PBEsol on HSE06 geometries gives Tc on Ti's site in rutile TiO2 [P42/mnm] (charge 0, spin 3/2, about D2h symmetry, nucleus: Tc with 6 O at 1.99 to 2.00 Å, part of the defect and with the most spin) (remark: not checked against measurements) a quadrupole coupling constant CQ of ⁹⁹Tc of -6.18 MHz.
r2SCAN on HSE06 geometries predicts that the point defect Tc_Si in 4H-SiC [No. 186] (4H polytype, charge +1, spin 1, on the quasi-cubic site of Si, about C3v symmetry, nucleus: Tc with 4 C at 1.97 to 1.99 Å, part of the defect and with the most spin) (remark: not checked against measurements) has a quadrupole coupling constant CQ of ⁹⁹Tc of -6.89 MHz.
PBEsol on HSE06 geometries predicts that the point defect Tc_Si in beta-Si₃N₄ (charge +1, spin 1, about Cs symmetry, nucleus: Tc with 4 N at 1.83 to 1.92 Å, part of the defect and with the most spin) (remark: not checked against measurements) has a quadrupole coupling constant CQ of ⁹⁹Tc of 19.8 MHz.
r2SCAN on HSE06 geometries gives Tc on Hf's site in baddeleyite-type HfO2 (charge 0, spin 3/2, about C1 symmetry, nucleus: Tc with 6 O at 1.93 to 2.16 Å, part of the defect and with the most spin) (remark: not checked against measurements) a quadrupole coupling constant CQ of ⁹⁹Tc of -10.0 MHz.